Simulation summary

We ran r2SCAN meta-GGA on As2 Ba4 Te1 in I-42d and found that its magnetic moment is 0.00 μB/atom.
When Al1 Bi1 Nb6 in P4/nmm is calculated with r2SCAN meta-GGA, the magnetic moment is 0.00 μB/atom.
We ran HSE06 hybrid DFT on C2 Ca3 O10 U1 in C2/c and found that its magnetic moment is 0.00 μB/atom.
We ran r2SCAN meta-GGA on F2 O4 Sb1 Ta1 in C2/m and found that its magnetic moment is 0.00 μB/atom.
We ran r2SCAN meta-GGA on Be2 Ni4 Si2 Ta3 in Immm and found that its magnetic moment is 0.00 μB/atom.
When KYHfTiO6 in P21/c is calculated with r²SCAN+rVV10, the magnetic moment is 0.00 μB/atom.
We ran BEEF-vdW on Ir3 Pt9 Tm4 in Pm-3m (remark: 4f moments left out) and found that its magnetic moment is 0.00 μB/atom.
We ran r2SCAN meta-GGA on B4 Hf1 Nb1 in R-3m and found that its magnetic moment is 0.00 μB/atom.
When Cd4 N7 Ti8 in P-3m1 is calculated with DFT (PBEsol), the magnetic moment is 0.00 μB/atom.
We ran r2SCAN meta-GGA on B8 Ni2 Ru18 Ti9 in P4/mbm (remark: the magnetic order is undecided) and found that its magnetic moment is 0.10 μB/atom.
We ran r2SCAN meta-GGA on Co6 Fe1 Mn1 in Amm2 and found that its magnetic moment is 2.21 μB/atom.
We ran r²SCAN+rVV10 on Ba5 Sb4 Te3 in C2/m and found that its magnetic moment is 0.00 μB/atom.
When F24 P8 Pt1 Ru1 in R3m is calculated with HSE06+D3, the magnetic moment is 0.00 μB/atom.
When P2 S6 Th1 in P4_2/m is calculated with r²SCAN+rVV10, the magnetic moment is 0.00 μB/atom.
When Na2Sr3(O2)4 in P-1 is calculated with HSE06 hybrid DFT, the magnetic moment is 0.00 μB/atom.
When Br1 Cd2 P1 Se2 Zn2 in P-3m1 is calculated with r²SCAN+rVV10, the magnetic moment is 0.00 μB/atom.